Simulation summary

Compound & Case & Functional & Remark & Result \\
\hline
gas-phase reaction Hf(CH3O)3Cp + cyclo[OSiH2OSiH2] → Hf(OSiH2OSiH2OCH3)(CH3O)2Cp & second reactant: a molecular model of a siloxane ring of two Si; surface modeled: silica & ωB97M-V//ωB97X-D3(BJ) & not checked against measurements & enthalpy change of the reaction at 298 K -169.2 kJ mol⁻¹; Δ_rG(100 °C, 1 bar) -101.0 kJ mol⁻¹; Δ_rG(200 °C, 1 bar) -82.3 kJ mol⁻¹; Δ_rG(300 °C, 1 bar) -63.7 kJ mol⁻¹; Δ_rG(400 °C, 1 bar) -45.2 kJ mol⁻¹ \\
aqueous conversion of [TiO(OH)4]²⁻ (distorted square pyramidal, singlet) to [Ti(OH)6]²⁻ (octahedral, singlet) & balanced by liquid water & PBE0-D3(BJ)/SMD//B3LYP-D4 with no outer waters & not checked against measurements & standard free energy change ΔG° at 25 °C 25.0 kJ mol⁻¹ \\